First-principles data

1. a-Si3N4 surface bearing 4.3 NH2 groups and 4.3 NH groups per nm², reaction [C2H3O2]* + WF6 → F* + [C2H3O2]WF5 at a full inhibitor layer of acetic acid (bound by AcOH + NH2* → C2H3O2* + NH3; 4.3 per nm²), less one molecule per cell,, 1.16 nm² surface unit cell, gas-phase pressure of 10 Pa: transition-state theory on HSE06-D3(BJ)//r2SCAN+rVV10 (remark: not checked against measurements; a higher saddle may lie on the way; an unconfirmed saddle; its edge-sharing tetrahedra may be unusually reactive; one patch of a glass that a learned potential made; the slab has a lower form; with estimated vibrations) log10[k(400 °C)/s⁻¹] for the adsorbed precursor state reacting 0.0